First-principles data

formula & symmetry & case & theory & density of states within about 0.2 eV of the Fermi level [states/eV per atom] & mean Fermi velocity [10⁵ m/s] \\
\hline
WAu & Cmme & on the lattice of NbAu & DFT-HSE06 & 0.489 & 6.496 \\